Calculated properties

A Cl(C) center in 3C-silicon carbide (3C polytype, charge +2, spin 1/2, about Td symmetry, nucleus: C with 4 Si at 1.86 to 1.89 Å, 4.49 Å from the atom with the most spin, mean of 12 alike) was studied in DD-PBE0 on HSE06 geometries (remark: the cell is far too small for this state), where its carbon-13 contact hyperfine coupling equals 16.2 MHz, its b(¹³C) (where A∥ = a + 2b) equals 0.05 MHz and its ∫(ρ↑ − ρ↓) dV over the atom's Voronoi cell equals 0.003 electrons.